Q: What does GAM give for Mo2RhIr [Pmmm, No. 47]?
A: The density of states within about 0.2 eV of the Fermi energy is 0.548 states/eV per atom and the mean Fermi velocity ⟨vF⟩ is 5.371 10⁵ m/s.

Task: estimate the r²SCAN result for Ni3Ge [P6_3/mmc, No. 194] (using the Ni3Sn cell parameters).
Answer: density of states within about 0.2 eV of the Fermi energy 0.825 states/eV per atom

Task: estimate the HISS result for CoNiCuAl2 [P3m1] (+3% shear strain between [0001] and [1-100]).
Answer: density of states within about 0.2 eV of the Fermi energy 0.341 states/eV per atom, strain energy Es 1.787 meV per atom and shear stress 1.498 GPa

Task: estimate the LDA result for YScAg4 [C2/m, No. 12] ((010) plane strained biaxially by +0.5%).
Answer: density of states within about 0.2 eV of the Fermi energy 0.402 states/eV per atom, strain energy Es 0.338 meV per atom and average in-plane stress (tensile positive) 0.606 GPa

Q: What does PBEsol give for Zr3Au2Ga [P4/mmm, No. 123]?
A: The density of states within about 0.2 eV of the Fermi energy is 0.797 states/eV per atom, the GH is 49.81 GPa, the Hill-averaged Young's modulus is 133.1 GPa, the C11 is 164.0 GPa, the C12 is 106.9 GPa and the C13 is 119.8 GPa.

Q: What does MS-B86bl give for SrAuCuGe2 [I-4m2] (+1.5% biaxial strain in the (001) plane)?
A: The density of states within about 0.2 eV of the Fermi energy is 0.317 states/eV per atom, the strain energy Es is 2.907 meV per atom and the average in-plane stress (tensile positive) is 1.801 GPa.

Task: estimate the r²SCAN result for NbNi2Al3 [P4/mmm, No. 123].
Answer: density of states within about 0.2 eV of the Fermi energy 0.385 states/eV per atom, Drude plasma energy ħω_p averaged over directions 4.858 eV, unscreened plasma energy in the basal plane 4.827 eV, intraband plasma frequency ωp (E ∥ c) 4.920 eV, directionally averaged resistivity–mean free path product 12.62 10⁻¹⁶ Ω m² and ρ0λ within the basal plane 12.90 10⁻¹⁶ Ω m²

Q: What does vdW-DF2 give for PbSi3 [Fmm2, No. 42]?
A: The density of states within about 0.2 eV of the Fermi energy is 0.048 states/eV per atom.

Q: What does HSE12s+SOC give for Hf3Si2 [P4/mbm, No. 127] ((001) plane strained biaxially by -0.5%)?
A: The density of states within about 0.2 eV of the Fermi energy is 0.501 states/eV per atom.

Task: estimate the AM05 result for Sc2Al3Ge [R-3m, No. 166].
Answer: density of states within about 0.2 eV of the Fermi energy 0.363 states/eV per atom

Task: estimate the PBEsol+SOC result for Rh3Ga2Al [P4/mmm] (on the lattice of Co3Ga2Al).
Answer: density of states within about 0.2 eV of the Fermi energy 0.272 states/eV per atom

Task: estimate the r²SCAN result for Zr2NbSi2 [P4/mbm, No. 127].
Answer: density of states within about 0.2 eV of the Fermi energy 0.388 states/eV per atom

Task: estimate the OFR2 result for TiV2Mo [Fm-3m].
Answer: density of states within about 0.2 eV of the Fermi energy 1.766 states/eV per atom and mean Fermi velocity ⟨vF⟩ 3.530 10⁵ m/s

Task: estimate the HSE06 result for ZrVGa [I4/mmm, No. 139] (using the ZrVSn cell parameters).
Answer: density of states within about 0.2 eV of the Fermi energy 0.753 states/eV per atom

Task: estimate the LDA result for Si3C [P-3m1] (+3% uniaxial strain along [11-20]).
Answer: density of states within about 0.2 eV of the Fermi energy 0.197 states/eV per atom, strain energy Es 5.233 meV per atom and uniaxial stress (tension positive) 4.223 GPa

Q: What does optB88-vdW give for WMoRu2 [Pmmm] (on the lattice of WMoPt2)?
A: The density of states within about 0.2 eV of the Fermi energy is 1.269 states/eV per atom and the mean Fermi velocity ⟨vF⟩ is 4.241 10⁵ m/s.

Task: estimate the MGGAC result for AuCu2SbS4 [I-42m, No. 121] (uniaxially strained by +2% along [001]).
Answer: density of states within about 0.2 eV of the Fermi energy 0.046 states/eV per atom

Q: What does PBEsol give for SrYAu2Ga2 [P-3m1, No. 164]?
A: The density of states within about 0.2 eV of the Fermi energy is 0.503 states/eV per atom, the GH is 37.31 GPa, the Hill-averaged Young's modulus is 94.74 GPa, the C11 is 159.2 GPa, the C12 is 57.96 GPa and the C13 is 34.55 GPa.

Q: What does LDA give for LaAg2GeSi [I4mm] (+1.2% biaxial strain in the (001) plane)?
A: The density of states within about 0.2 eV of the Fermi energy is 0.280 states/eV per atom.

Q: What does PBEsol give for TiTaWAl [F-43m, No. 216] (remark: doubtful: the average over energy may be far from the value at the Fermi level itself, and can even change the other way)?
A: The density of states within about 0.2 eV of the Fermi energy is 0.390 states/eV per atom.

Q: What does PBEsol give for NbRh3 [Pm-3m, No. 221] ((110) plane strained biaxially by -1.5%)?
A: The density of states within about 0.2 eV of the Fermi energy is 0.536 states/eV per atom, the mean Fermi velocity ⟨vF⟩ is 5.436 10⁵ m/s, the strain energy Es is 12.11 meV per atom and the average in-plane stress (tensile positive) is -9.313 GPa.

Q: What does r2SCAN-L give for VPt2 [I4/mmm, No. 139]?
A: The density of states within about 0.2 eV of the Fermi energy is 0.667 states/eV per atom and the mean Fermi velocity ⟨vF⟩ is 3.286 10⁵ m/s.

Task: estimate the r2SCAN+D3(BJ) result for SrLaSi2 [Cmcm].
Answer: density of states within about 0.2 eV of the Fermi energy 0.549 states/eV per atom

Q: What does r²SCAN give for MgZrPdAl [F-43m, No. 216] (using the MgZrPdZn cell parameters)?
A: The density of states within about 0.2 eV of the Fermi energy is 0.414 states/eV per atom, the mean Fermi velocity ⟨vF⟩ is 5.363 10⁵ m/s, the Drude plasma energy ħω_p averaged over directions is 4.666 eV and the directionally averaged resistivity–mean free path product is 13.80 10⁻¹⁶ Ω m².

Task: estimate the optPBE-vdW result for SrAuO2 [P4/mmm, No. 123].
Answer: density of states within about 0.2 eV of the Fermi energy 0.127 states/eV per atom

Q: What does HSEsol+SOC give for Mg4PdAg2 [R-3m]?
A: The density of states within about 0.2 eV of the Fermi energy is 0.321 states/eV per atom.

Task: estimate the r²SCAN result for Y2C [Cmcm].
Answer: density of states within about 0.2 eV of the Fermi energy 0.736 states/eV per atom and total energy with respect to the R-3m structure 87.35 meV per atom

Q: What does PBEsol give for TiTa3Si2 [Fmm2, No. 42] (biaxially strained by +1.5% in the (001) plane, cell otherwise fixed)?
A: The density of states within about 0.2 eV of the Fermi energy is 0.625 states/eV per atom, the strain energy Es is 10.45 meV per atom and the average in-plane stress (tensile positive) is 6.849 GPa.

Q: What does PBEsol give for HfNbP2 [R3m, No. 160]?
A: The density of states within about 0.2 eV of the Fermi energy is 0.551 states/eV per atom, the mean Fermi velocity ⟨vF⟩ is 4.206 10⁵ m/s, the GH is 83.12 GPa, the Hill-averaged Young's modulus is 214.5 GPa, the C11 is 258.5 GPa and the C12 is 90.89 GPa.

Q: What does PBEsol give for SrSnZnSb2 [Cmc2_1, No. 36]?
A: The density of states within about 0.2 eV of the Fermi energy is 0.196 states/eV per atom.

Task: estimate the SOGGA result for Ni2PtMn [P4/mmm, No. 123].
Answer: density of states within about 0.2 eV of the Fermi energy 1.056 states/eV per atom, mean Fermi velocity ⟨vF⟩ 2.704 10⁵ m/s, spin polarisation of the electronic states near the Fermi level 17.99 % and highest spin moment of any atom 3.253 μ_B

Task: estimate the LDA result for AlBNP [Pmm2, No. 25] (uniaxially strained by -1.2% along [001]).
Answer: density of states within about 0.2 eV of the Fermi energy 0.155 states/eV per atom, mean Fermi velocity ⟨vF⟩ 9.007 10⁵ m/s, strain energy Es 1.070 meV per atom and uniaxial stress (tension positive) -2.468 GPa